DFT results

Formula & Symmetry & System & Functional & Remark & Result \\
\hline
KNa2P & No. 59 & - & GGA-PBEsol & doubtful: the gap is so narrow that the bands may be inverted & hole mass (harmonic mean over directions) 0.225 m_e \\
IrTe6Br3 & No. 167 & +0.75% uniaxial strain along [0001] & rev-vdW-DF2 & - & hole mass (harmonic mean over directions) 0.622 m_e; energy relative to the unstrained cell 0.261 meV/atom; uniaxial stress, positive in tension 0.388 GPa \\